DFT results

[r2SCAN meta-GGA] hexagonal lanthana (P-3m1), H interstitial defect, defect charge of +1: Bader charge of La (mean over 2 atoms 3.5 Å from the defect's centre) = 2.10 e, Bader charge of O (mean over 2 atoms 3.5 Å from the defect's centre) = -1.36 e, Bader charge of O (mean over 2 atoms 3.6 Å from the defect's centre) = -1.44 e, Bader charge of O (one atom 3.9 Å from the defect's centre) = -1.36 e, Bader charge of La (one atom 4.0 Å from the defect's centre) = 2.09 e, Bader charge of La (one atom 4.2 Å from the defect's centre) = 2.09 e